Formula & Space group & Functional & Bulk modulus [GPa] \\
\hline
Be3 P2 & P4̄m2 & DFT-r2SCAN & 97 \\
V7B10P2 & P-6m2 & DFT-PBE & 258 \\